According to DFT (LDA), AlBSb₂ (Pmma) (remark: doubtful: it relaxed to a cell whose proportions differ from the given one's by over 8%) has an atomic volume of 22.5 Å³/atom. According to PET-OMat-S (machine-learned potential), ordered Ge₀.₄Sn₀.₆ (R-3m) has an atomic volume of 31.7 Å³/atom.